Computed values

Crystal & Space group & System & Method & Energy cost of the most favorable two-atom site exchange from a machine learning interatomic potential, in cells relaxed by that potential and not by DFT [eV] & MLIP energy of the most stable alternative ordering relative to the crystal (smallest cells, or any cell if clearly below the crystal, relaxed with the MLIP but not DFT) [meV atom⁻¹] \\
\hline
DyCu2Si2 & I4/mmm & pair: Cu Si & a learned potential & 1.56 & 156 \\